Calculated properties

Crystal; Space group; Case; Functional; Remark; Result
freestanding (111)-oriented HfO₂ thin film 5 cation layers thick, cut from the ferroelectric orthorhombic Pca2_1 phase; -; 1 by 2 cell, polar axis c, positive face gains 1 F⁻ and negative face has as many O swapped out for F per 90 Å² cell; one-shot HSE06 on r²SCAN+rVV10 orbitals and geometries; "not checked against measurements; the k-mesh can miss a band edge"; "ionisation energy EI on the P+ side 7.17 eV; IE of the P⁻ face 7.87 eV; electron affinity χ of the positively poled surface 2.08 eV; electron affinity of the negative polar surface 2.79 eV; calculated E_gap (counting any surface states) 5.08 eV"
Si(111), with one H on each top Si atom; -; "band of the rock of CH2 bonded to C and N (mixed with the rock of CH3 bonded to C; 3 modes per cell) at the reacting site after the step Si-H* + Hf(NEtMe)4 → Si-Hf(NEtMe)3* + HNEtMe, 1.2 nm² cell"; rev-vdW-DF2; the product may have lower forms; intensity-weighted ⟨ν̃_harm⟩ 770 cm-1
[In(C₂H₆O₇P₂)(H₂O)₄]+ in water; -; "octahedral, singlet, ligand bound by 2 phosphoryl O, protonated at alcohol O and phosphoryl O ×2; ligand, in any protonation state: 1-hydroxyethane-1,1-diphosphonate"; ωB97M-V/SMD//B3LYP-D4 with no outer waters; -; "HOMO energy -10.047 eV; LUMO level (possibly a diffuse orbital) 0.059 eV; ΔG_solv (implicit solvent) -474.5 kJ mol⁻¹; total dipole moment (COM origin) 23.86 D"
single substitutional Ge impurity in the surface plane of Ir(100); -; -; r²SCAN+rVV10 on rescaled rev-vdW-DF2 geometries; "the same calculation in rev-vdW-DF2 missed its lab check on pure metals; the real surface reconstructs, unlike this one"; "E_sub (Ge replacing Ir, solid Ge and Ir as references) -1.22 eV; E_segr from a like site at 3.8 Å depth to this site (negative if exothermic) -1.70 eV"
single Ru adatom on bare CoSi2(111), ending in a Si-Co-Si trilayer; -; -; r²SCAN+rVV10; "this method missed its lab check on metal adatoms; functionals disagree on its spin"; adsorption energy relative to the free atom (negative = bound) -6.938 eV
wurtzite AlN with Ca on 4.17% of the cation sites and Ta on 2.08% of the cation sites; -; stress-free, one quasi-random Al45Ca2TaN48 cell; DFT-HSE06; this method missed its lab check; calculated E_gap (counting any defect levels) 4.08 eV
solution-phase reaction H₂O + SiH₃(GeH₃) → SiH₃(OH) + GeH₄ (solvent: water); -; undissociated solutes at 1 mol L⁻¹ in pure water, no explicit solvent molecules; r²SCAN-D4/SMD//B3LYP-D4; checked against only a few measurements; Gibbs free energy of reaction at 25 °C -63.0 kJ mol⁻¹
non-crystalline In–Ga–Zn oxide with [In]:[Ga]:[Zn] = 3:1:1; -; "O atom (neighbours In at 2.08 Å (which has 6 O), In at 2.17 Å (5 O), In at 2.18 Å (4 O); 2.82 Å from the defect) at an O vacancy (charge 0; the missing O was bonded to 3 In; nearest metals In at 1.9 Å, In at 1.9 Å, In at 2.0 Å, Ga at 3.5 Å and In at 3.8 Å), smeared by 1 eV, energy axis anchored to the peak position measured for ZnO"; LAK with a full core hole on r²SCAN geometries; "such values missed their lab check; a learned potential made the glass"; "O K-edge absorption onset at a cross section of 0.25 Mb 530.08 eV; intensity-weighted mean energy of the O K-edge absorption (528–548 eV) 538.23 eV; O K-edge XAS peak position (1st of 4 peaks) 532.3 eV; O K-edge XAS peak position (peak 2 of 4) 538.2 eV; position of the 3rd of 4 oxygen K-edge X-ray absorption peaks 542.1 eV; O K-edge XANES peak energy (peak 4 of 4) 545.0 eV"
a 2-atom Ir cluster on TiN(111), with a full layer of NH in the places of the next N; -; unreacted with the surface; DFT-PBEsol; "the same calculation in r2SCAN+rVV10 missed its lab check; a lower flat form between the capping groups may have been missed; rests on an intact structure that is metastable against reacting with the surface; an idealized termination"; energy of the heaped or upright form less the flat-lying form -2.31 eV
amorphous In-Ga oxide (In:Ga = 1:5); -; "O atom (bonded to 2 In and 2 Ga; 3.37 Å from the defect) at an O vacancy holding one H (charge -1; as H on metal; the missing O was bonded to 3 Ga; nearest metals Ga at 1.6 Å, In at 1.8 Å, Ga at 2.1 Å, Ga at 3.1 Å and Ga at 3.4 Å)"; HSE06 on r²SCAN geometries; "such values missed their lab check; a learned potential made the glass; metals trap two of the electrons, and in HSE06 such forms are almost never as stable as charge +1"; C_Q (e²qQ/h) of ¹⁷O 1.93 MHz
low-density non-crystalline InGaZnO₄ (mass density 4.75 g/cm³); -; "H atom (of a hydroxyl; nearest O at 0.976 and 2.03 Å; its O has Ga at 2.04 Å (which has 5 O), In at 2.26 Å (5 O), In at 2.42 Å (6 O)) at interstitial H (charge +1; as a hydroxyl; nearest metals Ga at 2.5 Å, In at 2.8 Å, In at 2.9 Å, In at 3.0 Å and In at 3.0 Å)"; HSE06 on r²SCAN geometries; "such values missed their lab check, which had only other elements; a learned potential made the glass; includes a lasting rearrangement of the glass"; "C_Q (e²qQ/h) of ²H 0.264 MHz; EFG tensor asymmetry 0.03"
h-BN-like bulk GaN (layers kept flat) with 8.33% cation-site Be and 8.33% anion-site O substitution; -; zero stress, one Ga₄₄Be₄N₄₄O₄ special quasirandom structure (SQS); DFT-r2SCAN; not checked against measurements; ΔE relative to wurtzite 440.5 meV per formula unit
electron-impact fragmentation of RuCl₂(CO) gas into the anion RuCl₂⁻ and the cation CO⁺; -; -; r²SCAN-D4//ωB97X-D3(BJ); not checked against measurements; Eth (thermochemical, 0 K) 13.07 eV
isolated neutral Sb–Pb atom pair; -; zero of energy at infinitely separated atoms, lowest electronic state obtained; scalar-relativistic LDA; not checked against measurements; "interatomic potential energy U(r) at r = 0.9 Å 569.0 eV; interatomic potential energy U(r) at r = 1 Å 360.0 eV; interatomic potential energy U(r) at r = 1.1 Å 228.8 eV"
(0001)-oriented β-Si₃N₄ with surface concentrations of 6.0 × 10¹⁴ NH₂/cm² and 6.0 × 10¹⁴ NH/cm²; -; "O atom (bonded to C and Hf; accepting an H bond from N; one of 4 alike) of intact adsorbed Hf(OiPr)4, 0.67 nm⁻² coverage"; r²SCAN on r²SCAN+rVV10 geometries; -; "ground-state q_Bader(O) -1.24 e; Bader atomic charge q(O) in the core-hole final state, hole charge counted -0.72 e; extra electrons in the adsorbate's Bader volumes with the core hole relative to the ground state (overestimate of charge transfer) 0.08; highest minus lowest initial-state O 1s core-level shift (CLS) among like atoms 0.20 eV"
single Al adatom on the mixed Al–Cu-terminated C2/m CuAl(001) surface; -; ideal cleavage, energetically preferred termination, indexed in the cell with β = 125°; RPBE; not checked against measurements; E_form^eff (T = 300 °C, vs. bulk crystal at exact stoichiometry) 0.30 eV
Ta segregated at the Σ9 (221)[1-10] symmetric tilt grain boundary in fcc Cu; -; 1 solute atom per 0.77 nm²; DFT-PBEsol; the same calculation in r2SCAN missed its lab check; minimum segregation energy over all sites, relative to a substitutional site in bulk Cu (negative if bound) -0.32 eV
diamond-structure Ge (Fd-3m) in which As replaces 1.85% of the atoms (N_As = 8.1×10²⁰ cm⁻³); -; neutral dopants in a periodic supercell, undoped r2SCAN lattice parameters, without SOC, CBM taken at L; HSE06 on r²SCAN geometries; "not checked against measurements; the sampled k-points may miss some valleys"; Fermi energy measured from the bottom of the conduction band in the dopant-free host with as many added electrons and a uniform neutralizing background 0.435 eV
amorphous SiBCN with 8% H (modelled as Si28B24N54C8H10); -; reaction Si-N + NH3 → Si-NH2 + H-N of one molecule with one Si-N bond, at one 1.75 Å bond picked as typical, with the attacked Si bonded to 4 N, and the leaving N to 3 Si at angles of 99° and 125° to the bond, at the transition state; r²SCAN+rVV10; "the glass is a bond-switching model; the attacked bond doesn't fully break"; "imaginary frequency (rest of the glass fixed) 668 cm-1; distance between the attacked Si and the leaving N 1.87 Å; Si–N distance (attacked atom to the molecule's N) 1.93 Å; N–H distance (N from the molecule, H the transferred atom) 1.68 Å; d(N_leaving–H_transferred) 1.13 Å"
L12 ZrRh₃; Pm-3m; -; TASK; not checked against measurements; "ballistic conductance per unit area across the (001) plane 0.994 ×10¹⁵ S/m²; ballistic conductance per unit area across the (110) plane 1.03 ×10¹⁵ S/m²; ballistic conductance per unit area across the (111) plane 1.06 ×10¹⁵ S/m²; orientation-averaged ballistic conductance per unit area 1.03 ×10¹⁵ S/m²"
surface reaction BH₂F_ads → BHF_ads + H_ads on single-crystal W(110); -; -; optB88-vdW//rev-vdW-DF2; not checked against measurements; ΔE_rxn (species adsorbed separately) -0.33 eV
AlMeCl2 adsorbed on hydroxylated monoclinic ZrO2(-111), with 4.5 bridging OH per nm²; -; coverage 0.75 per nm², intact; r²SCAN+rVV10; a bond of the surface opens; "surface deformation energy 1.66 eV; adsorbate deformation energy 2.18 eV; interaction energy between the distorted adsorbate and distorted surface -7.18 eV; ΔEc,nl on adsorption (nonlocal dispersion term) -0.41 eV"
Mo(110), with half a layer of O in threefold hollows (2×1); -; reaction aniline → NHPh* + H* (by N-H scission, with the H going to the surface's O), 1.12 nm² cell; rev-vdW-DF2//r²SCAN+rVV10; r2SCAN+rVV10 missed its lab check on barriers; "surface reaction barrier starting from the adsorbed state 0.83 eV; transition-state energy relative to the separated reactants -0.38 eV"
the reaction SiHOCH(CH3)2* → SiOCH(CH3)2* + H* on Si-terminated C49-TiSi2(021) (axes a < c < b); -; -; harmonic transition-state theory on RPBE//rev-vdW-DF2; -; log10 of the reverse rate coefficient in s⁻¹ per surface site at 300 °C, for unit coverages of the reacting species 3.2
isolated neutral Ne–Ba atom pair; -; zero of energy at infinitely separated atoms, lowest electronic state obtained; scalar-relativistic CCSD(T); not checked against measurements; "interatomic potential energy U(r) at r = 2 Å 2.426 eV; interatomic potential energy U(r) at r = 2.2 Å 1.179 eV; interatomic potential energy U(r) at r = 2.4 Å 0.613 eV; interatomic potential energy U(r) at r = 2.6 Å 0.358 eV; interatomic potential energy U(r) at r = 2.8 Å 0.237 eV; interatomic potential energy U(r) at r = 3 Å 0.172 eV"
hexafluorobutadiene adsorbed on bare anatase TiO2(101); -; molecular adsorption, coverage 0.86 nm⁻²; r²SCAN+rVV10; at best metastable, as a reacted form is lower in r2SCAN+rVV10; "surface deformation energy 0.05 eV; adsorbate deformation energy 0.13 eV; interaction energy between the distorted adsorbate and distorted surface -1.04 eV; ΔEc,nl on adsorption (nonlocal dispersion term) -0.40 eV"
amorphous gallium-zinc oxide (1:2 Ga:Zn); -; "Zn atom (bonded to 4 O; 3.71 Å from the defect) at an O vacancy holding one H (charge +1; as H on metal; the missing O was bonded to 2 Ga and 2 Zn; nearest metals Ga at 1.7 Å, Zn at 2.5 Å, Zn at 2.7 Å, Zn at 3.4 Å and Ga at 3.6 Å)"; HSE06 on r²SCAN geometries; "such values missed their lab check; a learned potential made the glass; includes a lasting rearrangement of the glass"; QCC C_Q for Zn-67 19.1 MHz
C; Fd-3m; chromium substitutional, neutral charge state, spin magnetic moment 2 μB; r²SCAN + T-matrix and Boltzmann transport; "this method missed its lab check; leaves out scattering by the defect's spin or reorientation; rough, as it's largely extrapolated to long waves"; kL (300 K, defect conc. 1e21 cm⁻³) 176 W/m·K
amorphous SiO₂ with 4.1 OH/nm²; -; inhibitor layer of acetic acid (bound by AcOH + OH* → C2H3O2* + H2O), in-plane cell area 1.45 nm²; HSE06-D3(BJ)//r²SCAN+rVV10; "r2SCAN+rVV10 missed its lab check on layers' densities and losses; one patch of a glass that a learned potential made; the slab has a lower form"; coverage at saturation, defined by site exhaustion or by further molecules gaining over 0.5 eV less than the first 3.4 molecules per nm²
Al₅W; P6₃22; tungsten vacancy; PBEsol + dilute-defect thermodynamics; not checked against measurements; low-T effective defect formation energy, E_f^eff, for the on-stoichiometry crystal 2.14 eV
free-standing (01-11) film of 6 cation layers cut from hexagonal (P-3m1) La2O3; -; 3.9 × 3.9 × 6.1 Å cell setting, -2% equibiaxial strain, adsorbate-free; HSE06 on r²SCAN+rVV10 geometries; "not checked against measurements; the k-mesh can miss a band edge"; "ionization energy averaged over both surfaces 5.79 eV; electron affinity averaged over both surfaces 1.03 eV; calculated E_gap (counting any surface states) 4.76 eV"
amorphous In-Zn oxide (In:Zn = 2:1); -; "Zn atom (neighbours O at 1.94, 2.01, 2.02 and 2.07 Å; H at 1.72 Å; nearest metal Zn at 2.99 Å; 1.72 Å from the defect) at interstitial H (charge 0; as H on metal; nearest metals Zn at 1.7 Å, Zn at 2.4 Å, In at 2.8 Å, In at 3.1 Å and Zn at 3.2 Å)"; LAK on r²SCAN geometries; "a learned potential made the glass; the structure isn't a minimum in HSE06; this form is never the stable one in HSE06"; "site-projected s spin magnetisation (PAW sphere) -0.007 electrons; p-orbital spin population in the atom's PAW sphere 0.000 electrons; l = 2 spin population in the atom's PAW augmentation sphere 0.080 electrons"